the Zn/Ge(110) metal-semiconductor junction was studied in r2SCAN, where its energy per unit interface area equals 0.731 J/m^2.
the TiSi/Si(100) metal-semiconductor junction was studied in r2SCAN, where its energy per unit interface area equals 1.55 J/m^2.